First-principles data

tetragonal ordered Mo0.5W0.5V4 (P4/n), 2 + 2 superlattice / MACE-MPA-0 (machine-learned potential) / K_0: 208 GPa
hexagonal ordered AlSb0.5As0.5 (P-6m2), 1 + 1 superlattice / hybrid DFT (HSE06) / average volume per atom: 21 Å3/atom
tetragonal AlInPt (P4/mmm), 2 + 2 superlattice / SevenNet-l3i5 (machine-learned potential) / ΔE_f: -0.7 eV/atom
orthorhombic Bi2Cl2O4PbSn (Amm2) / DFT-LDA / calculated bandgap energy: 1.4 eV